Calculated properties

r2SCAN+rVV10 predicts that AlTiN2 (space group R-3m) has a calculated density of 4.81 g/cm3, an E_hull (compound itself excluded from the hull) of 207 meV atom⁻¹, a cohesive energy per atom of 6.21 eV atom⁻¹ and a total density of states (TDOS) at E_F of 0.32 per eV per atom.
r2SCAN+rVV10 predicts that B3NbW5 (space group Ima2, #46) has a calculated density of 15.52 g/cm3, an E_hull (compound itself excluded from the hull) of 51 meV atom⁻¹, a cohesive energy per atom of 7.85 eV atom⁻¹ and a total density of states (TDOS) at E_F of 0.49 per eV per atom.
r²SCAN gives Ca4ZnSi7 (space group Fmm2) a calculated density of 2.85 g/cm3, an E_hull (compound itself excluded from the hull) of 41 meV atom⁻¹, a cohesive energy per atom of 3.96 eV atom⁻¹ and a total density of states (TDOS) at E_F of 0.37 per eV per atom.
r²SCAN predicts that W7N (space group Amm2) has a calculated density of 18.61 g/cm3, a cohesive energy per atom of 7.61 eV atom⁻¹ and a total density of states (TDOS) at E_F of 0.463 per eV per atom.